According to PBEsol with a finer k-mesh on r2SCAN+rVV10 geometries, a ferroelectric Pca2_1 Hf0.5Zr0.5O2(001) film sandwiched between W(110) electrodes under short-circuit conditions (8 cation planes thick, ordered alloy, bcc W strained to fit the film, abrupt single-domain model, polarization counted from cubic fluorite, polarized from bottom to top, with one added H atom in the bottom electrode, one per 79 Å², neutral cell) (remark: not checked against measurements) has a defect formation energy of the additional H, from H2 at 0 K, without corrections of 0.38 eV.

According to DFT-HSE06, a Zn-on-Ga antisite defect neighboring a vacant O site in indium gallium zinc oxide (InGaZnO4) [P2/m] (Ga and Zn ordered in rows, charge 0, spin 1/2, on the O site with 2 Ga and 2 Zn at a mean 1.99 Å, about Cs symmetry, nucleus: O with 1 Zn at 1.97 Å and 3 In at 2.17 to 2.18 Å, 1.97 Å from the atom with the most spin, mean of 2 alike) (remark: this charge is never the stable one) has an isotropic ¹⁷O hyperfine constant A_iso of -47.3 MHz, an anisotropic ¹⁷O hyperfine coupling constant b (A∥ = a + 2b) of -4.84 MHz, a ¹⁷O quadrupole coupling constant of -1.04 MHz, an asymmetry parameter η of 0.42, an atomic spin population (Voronoi partitioning) of 0.038 electrons and a s contribution to the site's PAW-sphere spin magnetisation of 0.005 electrons.